An In atom (bonded to 5 O; 3.88 Å from the defect) at interstitial H (charge -1; as H on metal; nearest metals Zn at 1.6 Å, Zn at 1.7 Å, In at 3.3 Å, Zn at 3.4 Å and Zn at 3.4 Å) in a-InGaZnO4 at a low density of 5.24 g/cm³ was studied in HSE06 on r²SCAN geometries (remark: such values missed their lab check, which had only other elements; a learned potential made the glass; usually not the lowest form at this charge), where its C_Q (e²qQ/h) of ¹¹⁵In equals 148 MHz.